Computed values

When a surface Al atom (bonded to 5 O, and to O of the adsorbate; 2.0 Å below the adsorbate-free surface's top heavy atom) beside intact adsorbed EtOH on OH-terminated amorphous Al2O3 (7.2 OH nm⁻²) (θ = 0.90 nm⁻²) is calculated with r2SCAN ΔSCF on r2SCAN+rVV10 geometries (remark: one small patch, and a learned potential made the glass; the surface is metastable, as it has a lower form), the Al 2p3/2 CLS relative to the substrate component is 0.80 eV, the Al 2p3/2 XPS shift due to initial-state effects, measured from the substrate's own peak is 0.64 eV and the relaxation contribution to the Al 2p3/2 chemical shift with respect to the substrate peak is 0.16 eV.